Compound	Space group	System	Functional	Result
Zr₂Si₃C₃Sn₂	P3m1	at 2 GPa	PBE	electronic DOS in a window of about ±0.2 eV centered on the Fermi energy 0.519 states/eV per atom
LaV₂BiO₆	R32	-	PBEsol	electronic DOS in a window of about ±0.2 eV centered on the Fermi energy 0.610 states/eV per atom; spin polarization ratio near the Fermi energy 91.11 %; largest atomic spin magnetic moment 1.673 μB
MoSiC₂	P4̄m2	+2% biaxial strain in the (001) plane	PBE	electronic DOS in a window of about ±0.2 eV centered on the Fermi energy 0.692 states/eV per atom; average Fermi velocity 3.770 10⁵ m/s; strain-induced change in total energy 7.623 meV/atom; average in-plane stress (tensile positive) 5.075 GPa
Fe₂CoNi	Cmcm	on the lattice of Fe2CoPd	LDA	electronic DOS in a window of about ±0.2 eV centered on the Fermi energy 0.995 states/eV per atom; spin polarization ratio near the Fermi energy -67.93 %; largest atomic spin magnetic moment 2.746 μB
BaSrGa8	C2/m	-2% uniaxial strain along [100]	SCAN	electronic DOS in a window of about ±0.2 eV centered on the Fermi energy 0.252 states/eV per atom
Ta₃SnSe₈	-	free-standing 2D crystal	rSCAN	electronic DOS in a window of about ±0.2 eV centered on the Fermi energy 0.428 states/eV per atom
Si₄GeC₃	Cm	+0.75% uniaxial strain along [010]	revPBE	electronic DOS in a window of about ±0.2 eV centered on the Fermi energy 0.121 states/eV per atom
AgIn₂Sn₂	I4/mmm	+1% uniaxial strain along [110]	LDA	electronic DOS in a window of about ±0.2 eV centered on the Fermi energy 0.398 states/eV per atom